Q: What does r2SCAN give for an O atom (neighbours Zn at 1.82 Å (which has 3 O), Zn at 1.93 Å (4 O), Zn at 1.95 Å (5 O); 3.61 Å from the defect) at an O vacancy (charge +2; the missing O was bonded to 2 Ga and 2 Zn; nearest metals Zn at 2.1 Å, Ga at 2.5 Å, Ga at 2.6 Å, Ga at 2.6 Å and Zn at 2.7 Å) in amorphous oxide of Ga and Zn in the atomic ratio 1:2 (remark: such values missed their lab check; a learned potential made the glass; the sign means little, as η is near 1)?
A: The oxygen-17 quadrupolar coupling C_Q is 4.13 MHz and the quadrupole asymmetry parameter η is 0.97.

Q: What does r2SCAN give for the complex formed by C on the P site and C on the P site in zinc-blende indium phosphide (F-43m, No. 216) (in its lowest form at each charge) (remark: the pair may not be bound)?
A: The (2+/2-) thermodynamic transition level above the valence band edge is 0.51 eV, the linear pressure coefficient of ε(+2/-2) − E_VBM is -60 meV/GPa and the pressure coefficient of the energy separation from the (+2/-2) level up to the CBM is 145 meV/GPa.

Q: What does r2SCAN+rVV10 with PBEsol's Born charges and ε∞ give for TiO2 (anatase, 16 f.u.) with Ti partially replaced by 1 Gd and 1 Ta (lowest arrangement found, stress-free, space group P1, the ideal anatase cell's axes a ≤ b, single domain at 0 K and fixed strain) (remark: this method missed its lab check; the cell is polar, so this may be a frozen ferroelectric's response)?
A: The average static permittivity ⟨εs⟩ is 45.7, the static dielectric constant along a is 51.5, the static dielectric constant along b is 56.1 and the static dielectric constant along c is 29.5.

Task: estimate the r2SCAN+rVV10 result for t-PbZr0.5Ti0.5O3(001) (space group P4mm) between Rh-terminated RhAl(001) electrodes in short circuit (16 cation planes thick, ending in (Zr,Ti)O2 below and PbO above, ordered alloy, CsCl-type RhAl strained to fit the film, abrupt single-domain model, polarized toward the top interface) (remark: not checked against measurements).
Answer: mean out-of-plane polar shift between the cation and anion sublattices in the bulk 0.42 Å

Q: What does r2SCAN+rVV10 give for rutile TiO2 with 3 substitutional B_Ti and 1 interstitial B in 16 formula units (lowest arrangement found, stress-free, space group P1, the ideal rutile cell's axes a ≤ b) (remark: not checked against measurements; the rutile cell can't hold a distortion that may lower it; undoped rutile TiO2 comes out much too soft; includes local shifts around the defects)?
A: The avg. Ti polar shift ∥ a is 0.069 Å, the average polar displacement of Ti along b is 0.032 Å and the average polar displacement of Ti along c is 0.029 Å.

Task: estimate the PBEsol result for Sn4/Pt(111) (lowest form found, unreacted with the surface) (remark: the same calculation in r2SCAN+rVV10 missed its lab check).
Answer: energy per atom to break the cluster up completely into isolated adatoms on the surface -0.23 eV, detachment energy of one atom to an isolated adatom -0.40 eV and dissociation energy into adsorbed 2-atom and 2-atom clusters -0.49 eV

Task: estimate the r2SCAN ΔSCF on r2SCAN+rVV10 geometries result for a C atom (in C4H10GaO3; bonded to 2 H, O and C) of the adsorbed product of the step O-GaEt2* + O3 → O-GaEt(CH2CH2-OOOH)* (earlier: GaEt3 binds at O-H and loses Et as C2H6) on hydroxylated β-Ga2O3(010) at a terminal OH coverage of 5.8 nm⁻² and a bridging OH coverage of 5.8 nm⁻² (coverage 0.73 per nm²) (remark: not checked against measurements; the product may have lower forms).
Answer: C 1s core-level shift (CLS) referenced to the C atom with 3 H and one C as neighbors in an isolated GaEt3 molecule 1.14 eV, initial-state part of the C 1s shift (relative to C bonded to 3 H and C in gaseous GaEt3) 2.23 eV and core-hole screening (final-state) term of the C 1s binding energy shift w.r.t. C with 3 H and one C neighbors in gas-phase TEGa -1.09 eV

Task: estimate the RPBE//rev-vdW-DF2 result for Co(acac)3 adsorbed on Co/Si-terminated CoSi(100) precovered with 1.3 acac per nm² (1.56 nm² cell, acac: acetylacetonate) (remark: the same calculation in rev-vdW-DF2 missed its lab check on clean surfaces; it binds differently on the clean surface).
Answer: change in adsorbate binding energy from the clean surface (positive = weakened, negative = strengthened) -0.38 eV

Task: estimate the HSE06 result for the complex formed by Al on the Ga site and Ca on the Ga site in wurtzite gallium nitride (charge 0, spin 1/2, about C1 symmetry, nucleus: Ga with 4 N at 1.92 to 1.96 Å, 1.96 Å from the atom with the most spin) (remark: the isotropic part lacks core polarization).
Answer: gallium-69 hyperfine parameter along the principal axis of weakest coupling -94.7 MHz, ⁶⁹Ga A-tensor eigenvalue of intermediate magnitude -97.8 MHz and principal value of A(⁶⁹Ga) with the greatest magnitude -99.7 MHz

Q: What does r2SCAN+rVV10 give for layered hexagonal AlN alloyed with In and La (4.17% and 4.17% of the cation sublattice, respectively), flat layers imposed (stress-free, one quasi-random Al44In2La2N48 cell) (remark: not checked against measurements)?
A: The relative energy (wurtzite phase = 0) is 274.6 meV per formula unit.

Q: What does harmonic transition-state theory on optB88-vdW//rev-vdW-DF2 give for the surface reaction RuCl2(CO)3* + Zn* ⟶ RuCl(CO)3* + ZnCl* on the Ru(0001) slab (remark: the same calculation in rev-vdW-DF2 missed its lab check on barriers; a ligand is bound by another atom than usual; only an estimate, as no saddle converged)?
A: The log10(k_rev/s⁻¹) at 300 °C, per site at unit coverages is 7.4.

Q: What does CCSD(T)//ωB97X-D3(BJ) give for the gas-phase ion-pair formation e⁻ + PH2(NMe2) → PH2⁻ + NMe2⁺ (rearranged) + e⁻ (remark: not checked against measurements)?
A: The thermodynamic threshold (T = 0 K) is 7.32 eV.